According to r2SCAN, Mo$_{2}$IrO$_{6}$ (P$\bar{3}$m1, no. 164) (remark: not the ground state) has a mass density of 8.918 g/cc, a mean nearest-neighbor separation of 2.100 angstrom, a unit-cell edge length a of 3.515 angstrom, a unit-cell parameter c of 8.354 angstrom and a mean bond length between the Mo site and its 8 nearest neighbours of 2.142 angstrom.

According to HSE06, ordered BeS$_{0.5}$Te$_{0.5}$ (I$\bar{4}$2d, no. 122) has a theoretical E$_{g}$^dir of 2.964 eV and a harmonic average of the effective mass of holes over crystal directions of 0.542 m_e.

According to PBEsol+U, Rb$_{2}$FeO$_{4}$ (Cmcm, no. 63) (collinear AFM, moments changing sign from one (001) plane to the next) (remark: doubtful: it includes the strain energy of another functional's geometry) has a ΔE relative to the FM-initialized calculation of -0.36 meV per Fe atom.

At the r²SCAN+rVV10 level, Cu$_{2}$Ag$_{6}$In (Immm, no. 71) shows a mean atomic volume of 16.2 Å³ per atom.

At the PBEsol level, Rb3TcO4 (I-42m) (-1% uniaxial strain along [100]) shows a theoretical E$_{g}$^dir of 1.296 eV.

According to HSE12s, LuTaSe$_{4}$ (P2/c, no. 13) (at a pressure of 1 GPa) has a theoretical band gap of 1.11 eV.

According to MACE-MPA-0 (machine-learned potential), V$_{8}$CrW (C2/m, no. 12) has a lowest q = 0 optical phonon frequency ν$_{opt}$ (minus sign if imaginary) of 133.0 cm⁻¹.

At the optB86b-vdW level, ordered Pd$_{2}$AgZn$_{0.5}$Hg$_{0.5}$ (P4/mmm, no. 123) shows a mean atomic volume of 16.0 Å³ per atom.